Computed values

## ScBN2 (C2/m), (001) surface, 9.8 Å film
GGA-PBEsol results
remark: doubtful: it includes the strain energy of another functional's geometry
surface formation energy: 0.66 J m-2

## cobalt nickel germanide (CoNiGe₂) (Pmn2₁), (010) slab, 5.3 Å thick
r²SCAN results
surface formation energy: 2.29 J m-2

## platinum iridium silicide (PtIrSi₂) (Pmn2₁), (100) slab, 5.3 Å thick
GGA-PBEsol results
surface formation energy: 2.14 J m-2

## theta-aluminum(III) oxide (C2/m), (001) slab, 16.4 Å thick
GGA-PBE results
remark: doubtful: it includes the strain energy of another functional's geometry
surface formation energy: 1.54 J m-2
measured: Al2O3 (phase not stated): mean surface energy = 0.905 J/m² (polycrystal)

## Al1 B1 P2 (Cm), (010) slab, 6.6 Å thick
GGA-PBE results
remark: doubtful: it includes the strain energy of another functional's geometry
surface formation energy: 0.89 J m-2

## As4 Ga2 In3 P1 (R3m), (112̄0) slab, 8.4 Å thick
GGA-PBE results
surface formation energy: 0.46 J m-2

## Be3CdS2Te2 (R3m), (11-20) surface, 9.8 Å film
GGA-PBE results
surface formation energy: 0.21 J m-2

## GeSi3C3Sn (P3m1), (11-20) surface, 8.3 Å film
GGA-PBE results
remark: doubtful: it includes the strain energy of another functional's geometry
surface formation energy: 0.74 J m-2

## ordered Ta₀.₅Nb₀.₅C (R3̄m), (101̄0) slab, 3.6 Å thick
r²SCAN results
remark: doubtful: it includes the strain energy of another functional's geometry
surface formation energy: 2.90 J m-2

## Ag-Cd compound Ag₂Cd (Immm), (100) slab, 9.1 Å thick
vdW-DF-cx results
remark: doubtful: it includes the strain energy of another functional's geometry
surface formation energy: 1.19 J m-2

## Al-Cu compound AlCu (P4/mmm), (110) slab, 4.0 Å thick
RPBE+D3 results
remark: doubtful: it includes the strain energy of another functional's geometry
surface formation energy: 1.62 J m-2

## corundum-type diindium trioxide, (0001) slab, 9.8 Å thick
GGA-PBE results
surface formation energy: 1.04 J m-2

## L10 NiCu (P4/mmm), (110) slab, 10.6 Å thick
SevenNet-0 (machine-learned potential) results
surface formation energy: 1.68 J m-2

## SiC (Pmma), (100) surface, 4.5 Å film
GGA-PBEsol results
surface formation energy: 1.92 J m-2
measured: SiC (hexagonal, P63mc): mean surface energy = 3 J/m²

## magnesium zinc oxide (Mg₂ZnO₃) (Immm), (001) slab, 18.2 Å thick
r²SCAN results
remark: doubtful: it includes the strain energy of another functional's geometry
surface formation energy: 2.30 J m-2

## β-cobalt metal, (001) slab, 12.1 Å thick
EAM (force field) results
surface formation energy: 2.47 J m-2
measured: Co (Fm-3m): mean surface energy = 2.282 J/m² (high temperature, near melting point)

## C1 Nb2 S1 (Imm2), (010) slab, 6.4 Å thick
PET-MAD-S 1.6 (machine-learned potential) results
surface formation energy: 2.00 J m-2

## ordered Ta₀.₅Nb₀.₅P (Imm2), (100) slab, 8.3 Å thick
PET-MAD-S 1.6 (machine-learned potential) results
surface formation energy: 2.79 J m-2

## SrPdPtAs2 (P4/nmm), (110) surface, 4.4 Å film
PET-OMat-S (machine-learned potential) results
surface formation energy: 0.56 J m-2

## ordered Mg₀.₅Zn₀.₅O (R3̄m), (112̄0) slab, 7.6 Å thick
GGA-PBE results
surface formation energy: 1.74 J m-2

## barium strontium mercury arsenide (BaSrHgAs₂) (P3m1), (112̄0) slab, 9.2 Å thick
SevenNet-l3i5 (machine-learned potential) results
surface formation energy: 0.24 J m-2

## Ge1 O8 Si1 Sn2 (Cmm2), (010) slab, 9.6 Å thick
SCAN results
remark: doubtful: it includes the strain energy of another functional's geometry
surface formation energy: 1.30 J m-2

## ordered Na₂S₀.₅Se₀.₅ (P4/mmm), (101) slab, 15.3 Å thick
GGA-PBEsol results
surface formation energy: 0.25 J m-2

## calcium hafnium silicide (CaHfSi₂) (Amm2), (010) slab, 6.0 Å thick
LDA results
surface formation energy: 1.77 J m-2

## Fe-Ni compound FeNi₂ (P2/m), (001) slab, 12.1 Å thick
optB88-vdW results
remark: doubtful: it includes the strain energy of another functional's geometry
surface formation energy: 2.59 J m-2

## rhombohedral cadmium metastannate, (0001) slab, 9.9 Å thick
GGA-PBE results
remark: doubtful: it includes the strain energy of another functional's geometry
surface formation energy: 0.69 J m-2

## cadmium germanium diphosphide (R3m), (112̄0) slab, 6.0 Å thick
GGA-PBEsol results
surface formation energy: 0.52 J m-2

## indium(II) telluride (Fm3̄m), (001) slab, 9.2 Å thick
PET-OMAD-S (machine-learned potential) results
surface formation energy: 0.23 J m-2

## TiCrS2 (P-3m1), (10-10) surface, 5.9 Å film
PET-OMat-S (machine-learned potential) results
surface formation energy: 0.58 J m-2

## Fe2Si (I4/mmm), (001) surface, 8.8 Å film
GGA-PBEsol results
surface formation energy: 3.16 J m-2

## Co-Al compound Co₂Al₃ (C2/m), (100) slab, 11.1 Å thick
PET-OMat-S (machine-learned potential) results
surface formation energy: 1.24 J m-2

## Co-Ni-Cu compound CoNi₂Cu (Pmm2), (110) slab, 4.0 Å thick
WC results
remark: doubtful: it includes the strain energy of another functional's geometry
surface formation energy: 2.41 J m-2